Computed values

1. O vacancy with 2 N in place of 2 O beside it near the interface of amorphous Al2O3 on amorphous InGa3Zn2O8, in the amorphous InGa3Zn2O8, 0.3 Å away from interface 1: HISS (remark: one site in one model; involves a charge at which two N have bonded as N2 or its anion; the defect moves or rebonds away from this site; includes a wider rearrangement of the stack; an unsure charge correction; the same calculation in HSE06 missed its lab check) transition level above valence band of amorphous InGa3Zn2O8 (+6/+3) 2.47 eV
2. substitutional Zn on an Hf site near the amorphous HfO2/amorphous InGa3Zn2O8 interface, distance to interface 1 = 1.0 Å, in a-HfO2, O coordination number 5: HSE06 (remark: one site in one model; a metastable level; involves a charge at which the stack's own anions bond to each other; this method missed its lab check) transition level above valence band of amorphous InGa3Zn2O8 (0/-1) 2.58 eV, transition level below conduction band of amorphous InGa3Zn2O8 (0/-1) 0.28 eV, transition level above valence band of amorphous HfO2 (0/-1) 2.03 eV, transition level below conduction band of amorphous HfO2 (0/-1) 3.53 eV